Compound  Case  Method  Remark  Harmonic vibrational frequency [cm-1]
Q³ α-cristobalite SiO<sub>2</sub>(101) surface (4.9 SiOH nm⁻²)  band of the C-C stretch of CH bonded to two C and Ru (mixed with the bend of CH bonded to two C and Ru; C-C stretch of CH2 bonded to two C; the higher in wavenumber of 2 such; one mode per cell) at the reacting site before the step O-Ru(EtCp)* + N2H4 → O-Ru(NHNH2)* + EtCpH (earlier: Ru(EtCp)(dmpd) binds at O-H and loses dmpd as Hdmpd; dmpd = 2,4-dimethylpentadienyl), 1.6 nm² surface cell  r²SCAN+rVV10  such values missed their lab check in r2SCAN+rVV10  1482